{"formula": "hexagonal Y₃NiIr₂In₃", "sg": "P-62m", "case": "isolated Cu solute atom", "xc": "r2SCAN meta-GGA", "remark": "it replaces Ir; with a chemical potential of -1.14 eV for the replaced atom", "heat of solution from its element [eV]": -0.28}
{"formula": "Tb4Sb3", "sg": "I-43d", "case": "dilute Mg solute", "xc": "r²SCAN+rVV10", "remark": "it replaces Sb; with a chemical potential of -2.51 eV for the replaced atom", "heat of solution from its element [eV]": 0.82}
{"formula": "orthorhombic NbNiP", "sg": "Pnma", "case": "isolated Cu solute atom", "xc": "r2SCAN meta-GGA", "remark": "it replaces Ni; with a chemical potential of -0.52 eV for the replaced atom", "heat of solution from its element [eV]": 0.63}
{"formula": "monoclinic Hf₂TiN₂", "sg": "C2/m", "case": "isolated Bi solute atom", "xc": "r2SCAN meta-GGA", "remark": "it replaces Hf; with a chemical potential of -0.37 eV for the replaced atom", "heat of solution from its element [eV]": 4.80}
{"formula": "tetragonal BaNb₇O₉", "sg": "P4/mmm", "case": "isolated In solute atom", "xc": "r2SCAN meta-GGA", "remark": "it replaces Ba; with a chemical potential of -3.09 eV for the replaced atom", "heat of solution from its element [eV]": 1.59}
{"formula": "hexagonal MoP", "case": "isolated Ru solute atom", "xc": "r2SCAN meta-GGA", "remark": "it replaces Mo; with a chemical potential of -1.16 eV for the replaced atom", "heat of solution from its element [eV]": -0.33}
{"formula": "α-Zr", "sg": "P63/mmc", "case": "dilute Ti solute", "xc": "r2SCAN meta-GGA", "remark": "it replaces Zr", "heat of solution from its element [eV]": 0.21, "heat of solution at saturation [eV]": 0.21, "change of volume [Å³ per solute atom]": -6.2, "strongest binding with a neighbouring vacancy [eV]": -0.03}
{"formula": "B33 TiNi", "sg": "Cmcm", "case": "isolated Mn solute atom", "xc": "r2SCAN meta-GGA", "remark": "it replaces Ti; with a chemical potential of -0.27 eV for the replaced atom", "heat of solution from its element [eV]": 0.39}
{"formula": "tetragonal SrRuO₃", "sg": "I4/mcm", "case": "isolated Rh solute atom", "xc": "r2SCAN meta-GGA", "remark": "it replaces Ru; with a chemical potential of -1.12 eV for the replaced atom", "heat of solution from its element [eV]": -0.33}
{"formula": "L10 MnGa", "sg": "P4/mmm", "case": "isolated Cr solute atom", "xc": "r2SCAN meta-GGA", "remark": "it replaces Mn; with a chemical potential of -0.4 eV for the replaced atom", "heat of solution from its element [eV]": 0.23}
{"formula": "tetragonal In", "sg": "I4/mmm", "case": "isolated Ru solute atom", "xc": "r2SCAN meta-GGA", "remark": "it replaces In", "heat of solution from its element [eV]": 1.21, "heat of solution at saturation [eV]": 2.19, "change of volume [Å³ per solute atom]": -28.0}
{"formula": "Hf₂InC MAX phase", "case": "isolated Cu solute atom", "xc": "r2SCAN meta-GGA", "remark": "it replaces In; with a chemical potential of -0.94 eV for the replaced atom", "heat of solution from its element [eV]": 0.80}
{"formula": "tetragonal NbAs", "sg": "I4₁md", "case": "isolated Ga solute atom", "xc": "r2SCAN meta-GGA", "remark": "it replaces As; with a chemical potential of -1.25 eV for the replaced atom", "heat of solution from its element [eV]": 0.82}
{"formula": "rhombohedral ZrAl₈C₇", "sg": "R-3m", "case": "isolated Rh solute atom", "xc": "r2SCAN meta-GGA", "remark": "it replaces C; with a chemical potential of 0.0 eV for the replaced atom", "heat of solution from its element [eV]": 0.61}
{"formula": "C54 TiSi₂", "case": "isolated Y solute atom", "xc": "r2SCAN meta-GGA", "remark": "it replaces Ti; with a chemical potential of -1.59 eV for the replaced atom", "heat of solution from its element [eV]": 0.75}
{"formula": "orthorhombic Hf₂Ga₃", "sg": "Fdd2", "case": "isolated In solute atom", "xc": "r2SCAN meta-GGA", "remark": "it replaces Ga; with a chemical potential of -0.39 eV for the replaced atom", "heat of solution from its element [eV]": 0.49}
{"formula": "monoclinic TiGeSi", "sg": "C2/c", "case": "isolated Ga solute atom", "xc": "r2SCAN meta-GGA", "remark": "it replaces Si; with a chemical potential of -0.27 eV for the replaced atom", "heat of solution from its element [eV]": -0.04}
{"formula": "tetragonal MnPt", "sg": "P4/mmm", "case": "isolated Sn solute atom", "xc": "r2SCAN meta-GGA", "remark": "it replaces Mn; with a chemical potential of -1.23 eV for the replaced atom", "heat of solution from its element [eV]": 0.21}
{"formula": "tetragonal V₃B₂", "sg": "P4/mbm", "case": "isolated Fe solute atom", "xc": "r2SCAN meta-GGA", "remark": "it replaces V; with a chemical potential of -0.31 eV for the replaced atom", "heat of solution from its element [eV]": 0.34}
{"formula": "monoclinic NiPt₃Si₄", "sg": "P2₁/m", "case": "isolated Cr solute atom", "xc": "r2SCAN meta-GGA", "remark": "it replaces Pt; with a chemical potential of -1.3 eV for the replaced atom", "heat of solution from its element [eV]": -0.52}
{"formula": "orthorhombic Fe₂AlB₂", "sg": "Cmmm", "case": "isolated S solute atom", "xc": "r2SCAN meta-GGA", "remark": "it replaces Al; with a chemical potential of -0.51 eV for the replaced atom", "heat of solution from its element [eV]": 3.08}
{"formula": "L12 Ni3Pt", "sg": "Pm-3m", "case": "dilute W solute", "xc": "r2SCAN meta-GGA", "remark": "it replaces Ni; with a chemical potential of -0.05 eV for the replaced atom", "heat of solution from its element [eV]": -0.22}
{"formula": "B2 NiAl", "case": "isolated Ge solute atom", "xc": "r2SCAN meta-GGA", "remark": "it replaces Al; with a chemical potential of -1.14 eV for the replaced atom", "heat of solution from its element [eV]": 0.03}
{"formula": "B2 RuAl", "sg": "Pm-3m", "case": "isolated Hf solute atom", "xc": "r2SCAN meta-GGA", "remark": "it replaces Al; with a chemical potential of -1.42 eV for the replaced atom", "heat of solution from its element [eV]": -1.75}